Simulation summary

[r2SCAN + T-matrix and Boltzmann transport] bixbyite In2O3 in Ia-3, vacancy on O's site, charge +2, no free-carrier scattering, 1e20 defects/cm³ (remark: this method missed its lab check on dopants that give free carriers; the defect's scattering is probably a little low; the change in the bonds probably reaches beyond the atoms calculated; a lower structure may have been missed; this charge state may not be the stable one): κL (300 K, boundary MFP 20 nm) = 3.42 W/(m K), κL (300 K, boundary MFP 100 nm) = 5.52 W/(m K), κL (300 K, boundary MFP 1000 nm) = 9.20 W/(m K)